DFT results

- amorphous SiBCN with 8% H (modelled as Si28B24N54C8H10), reaction Si-C + H2O → Si-OH + H-C of one molecule with one Si-C bond, at one 1.81 Å bond picked as typical, with the attacked Si bonded to 2 N and 2 C, and the leaving C to 2 B and 2 Si at angles of 81°, 104° and 132° to the bond: r2SCAN+rVV10 (remark: the glass is a bond-switching model; other bonds change too; this glass's gap and easiest reactions may be those of defects; the attacked bond doesn't fully break) zero-point correction to the transition-state energy (relative to the free gas and the empty glass) -0.01 eV, zero-point correction to the reaction energy (from the free gas and the empty glass) 0.11 eV